Calculated properties

B2 AuCd, +0.5% (110) biaxial strain / PET-OMAD-S (machine-learned potential) / energy difference ΔE with respect to the unstrained lattice: 0.411 meV/atom / mean in-plane stress σ_∥ (positive = tensile): 0.705 GPa
W2MoGe3Si3 (I4mm, tetragonal), -2% (001) biaxial strain / PET-MAD-S 1.6 (machine-learned potential) / energy difference ΔE with respect to the unstrained lattice: 15.10 meV/atom / mean in-plane stress σ_∥ (positive = tensile): -8.774 GPa
MoW3S2Se6, freestanding sheet, both in-plane lattice constants changed by +2% / SevenNet-l3i5+D3(BJ) (machine-learned potential) / energy difference ΔE with respect to the unstrained lattice: 10.83 meV/atom / avg. in-plane σ_2D (tension > 0): 2.719 N/m
hexagonal tungstic oxide (P6/mmm, hexagonal), uniaxial strain ∥ [0001]: -1.6% / PET-OMAD-S (machine-learned potential) / energy difference ΔE with respect to the unstrained lattice: 7.204 meV/atom / uniaxial stress (+ tensile, − compressive): -9.836 GPa
CdZnSe2 (P-4m2, tetragonal), +2% (001) biaxial strain / Stillinger-Weber (force field) / energy difference ΔE with respect to the unstrained lattice: 6.308 meV/atom / mean in-plane stress σ_∥ (positive = tensile): 1.966 GPa
TiSiC2 (P3m1, trigonal), -1.5% (11-20) biaxial strain / MACE-MPA-0+D3(BJ) (machine-learned potential) / energy difference ΔE with respect to the unstrained lattice: 5.095 meV/atom / mean in-plane stress σ_∥ (positive = tensile): -4.740 GPa
TaNb5N6 (Cm, monoclinic), +3% (001) biaxial strain / PET-OMAD-S (machine-learned potential) / energy difference ΔE with respect to the unstrained lattice: 31.85 meV/atom / mean in-plane stress σ_∥ (positive = tensile): 15.57 GPa
rutile SnO2 (P42/mnm), +3.6% shear strain between [100] and [001] / rigid-ion Morse (force field) / energy difference ΔE with respect to the unstrained lattice: 6.068 meV/atom / shear component of the stress tensor: 4.508 GPa
2H-CuAlO2 (P63/mmc), +1.2% biaxial strain in the (0001) plane / PBEsol+D3(BJ) / energy difference ΔE with respect to the unstrained lattice: 3.053 meV/atom / mean in-plane stress σ_∥ (positive = tensile): 4.119 GPa
2H-gallium(III) arsenide, (10-10) in-plane biaxial strain of +2%, no out-of-plane cell relaxation / PBEsol / energy difference ΔE with respect to the unstrained lattice: 9.210 meV/atom / mean in-plane stress σ_∥ (positive = tensile): 3.109 GPa
W2Se3S, sheet, +2% biaxial strain in its plane / SevenNet-0 (machine-learned potential) / energy difference ΔE with respect to the unstrained lattice: 10.38 meV/atom / avg. in-plane σ_2D (tension > 0): 2.563 N/m
TiTaO4 (P-421m), -1.5% biaxial strain in the (001) plane / MACE-MPA-0 (machine-learned potential) / energy difference ΔE with respect to the unstrained lattice: 4.659 meV/atom / mean in-plane stress σ_∥ (positive = tensile): -4.395 GPa
β-trisilicon tetranitride, +0.8% (11-20) biaxial strain / PBEsol / energy difference ΔE with respect to the unstrained lattice: 1.923 meV/atom / mean in-plane stress σ_∥ (positive = tensile): 3.687 GPa
MoReS4, freestanding sheet, both in-plane lattice constants changed by +0.8% / SevenNet-0 (machine-learned potential) / energy difference ΔE with respect to the unstrained lattice: 1.640 meV/atom / avg. in-plane σ_2D (tension > 0): 1.096 N/m
Ni3Cu5 (P2/m), -1.5% biaxial strain in the (010) plane / revPBE / energy difference ΔE with respect to the unstrained lattice: 4.654 meV/atom / mean in-plane stress σ_∥ (positive = tensile): -4.092 GPa
Sn3S2Se4 (C2/m, monoclinic), +1.5% (100) biaxial strain / PBE+D3(BJ) / energy difference ΔE with respect to the unstrained lattice: 2.190 meV/atom / mean in-plane stress σ_∥ (positive = tensile): 1.000 GPa
Sn2GeTe3 (P-3m1, trigonal), +2% (0001) biaxial strain / MS2 (remark: doubtful) / energy difference ΔE with respect to the unstrained lattice: 2.996 meV/atom
cubic lanthanum aluminum oxide (Pm-3m, cubic), +2.25% (001) biaxial strain / LDA / energy difference ΔE with respect to the unstrained lattice: 13.08 meV/atom / mean in-plane stress σ_∥ (positive = tensile): 8.702 GPa
Co4GeSi3 (R3), -2.4% biaxial strain in the (10-10) plane / MACE-MPA-0 (machine-learned potential) / energy difference ΔE with respect to the unstrained lattice: 18.45 meV/atom / mean in-plane stress σ_∥ (positive = tensile): -11.43 GPa
KCdSb (P4/nmm, tetragonal), (001) in-plane biaxial strain of +3%, no out-of-plane cell relaxation / WC (remark: doubtful) / energy difference ΔE with respect to the unstrained lattice: 11.26 meV/atom
SiGe3 (P3m1), +3% biaxial strain in the (0001) plane / Tersoff (force field) / energy difference ΔE with respect to the unstrained lattice: 22.36 meV/atom / mean in-plane stress σ_∥ (positive = tensile): 5.178 GPa
IrMn (C2/m, monoclinic), -1.5% (001) biaxial strain / PET-OMat-S (machine-learned potential) / energy difference ΔE with respect to the unstrained lattice: 1.798 meV/atom / mean in-plane stress σ_∥ (positive = tensile): -1.284 GPa
CuNi4FeS8 (F-43m, cubic), uniaxial strain ∥ [111]: -1% / PET-OMAD-S (machine-learned potential) / energy difference ΔE with respect to the unstrained lattice: 0.499 meV/atom / uniaxial stress (+ tensile, − compressive): -1.143 GPa
Sc2AlInN4 (Pmm2, orthorhombic), -2.4% (001) biaxial strain / SevenNet-l3i5 (machine-learned potential) / energy difference ΔE with respect to the unstrained lattice: 16.41 meV/atom / mean in-plane stress σ_∥ (positive = tensile): -9.972 GPa